tetragonal Al₄CN₂O in I4̄2m, No. 121, neutral N_C center, 40-atom simulation cell by HSE06 hybrid DFT (remark: doubtful) => net spin magnetic moment per cell 0.000 μ_B, highest spin magnetic moment among all atomic sites 0.000 μ_B
cubic ZrMg₂O₄ in Fd3̄m, No. 227, neutral Mg_Zr center, 28-atom simulation cell by MS-PBEl => net spin magnetic moment per cell 2 μ_B, highest spin magnetic moment among all atomic sites 0.371 μ_B
CuBC4N4 in P-43m, Cr substituting for Cu, 1 in 4 by DFT (PBEsol) => net spin magnetic moment per cell 5 μ_B, highest spin magnetic moment among all atomic sites 3.139 μ_B
orthorhombic HgCd₃S₃Se in Amm2, No. 38, neutral Hg_Se center, 32-atom simulation cell by DFT (PBEsol) (remark: doubtful) => net spin magnetic moment per cell 0.343 μ_B, highest spin magnetic moment among all atomic sites 0.035 μ_B
monoclinic Ag₂ThRb₂Se₄ in C2/m, No. 12, Sb_Se center (4-fold site), 12.5% Sb doping by MS0 (remark: doubtful) => net spin magnetic moment per cell 0.333 μ_B, highest spin magnetic moment among all atomic sites 0.071 μ_B
akimotoite (MgSiO₃), Ir_Mg center, 1 in every 14 substituted by AK13 => net spin magnetic moment per cell 0.998 μ_B
scheelite-type VLuO₄, Ca_Lu center, 1 in every 4 substituted by WC => net spin magnetic moment per cell 0.977 μ_B, highest spin magnetic moment among all atomic sites 0.108 μ_B
βII-MnLi₂SiO₄, Cu_Mn center, 1 in every 4 substituted by AM05 (remark: doubtful: the moment doesn't fit the electron count, so bands are partly filled on this k-mesh) => net spin magnetic moment per cell 14.7 μ_B, highest spin magnetic moment among all atomic sites 3.828 μ_B